First-principles data

PBEsol predicts that Si2CO6 in C2 (at 10 GPa) has a volume of 9 Å³/atom.

LDA gives CuAu-ordered AlGaAs2 in P-4m2 a volume of 23 Å³/atom.